First-principles data

PET-MAD-S 1.6 (machine-learned potential) run on Mg2Rh3Ge2 [R-3m] finished: bulk modulus = 122 GPa
PET-MAD-S 1.6 (machine-learned potential) run on RuRh4Al5 [P4/mmm] finished: bulk modulus = 181 GPa
HSE run on Ag3Al2GaS6 [P31m] finished: bulk modulus = 79 GPa
PET-OMat-S (machine-learned potential) run on Ti7VSi8 [Pmmm] finished: bulk modulus = 134 GPa
EAM (force field) run on Fe2Co5Ni4Pd [C2/m] finished: bulk modulus = 162 GPa
GGA-PBEsol run on Pt8CuAg [P4/m] finished: bulk modulus = 255 GPa
PET-MAD-S 1.6 (machine-learned potential) run on Sc3AuIn2 [P4/mmm] finished: bulk modulus = 68 GPa
GGA-PBEsol run on ordered Mg0.2Cd0.4Zn0.4S [Imm2] finished: bulk modulus = 67 GPa